Calculated properties

- double perovskite strontium aluminum tantalate (Fm-3m, cubic), Zn substitutional on Al, 1/4 substitution: PBEsol (remark: doubtful) net spin moment of the cell 1 μB
- Fe1 K1 O4 Rb1 Tl1 (I-4, tetragonal): PBEsol (remark: not the ground state) formation energy -1.22 eV/atom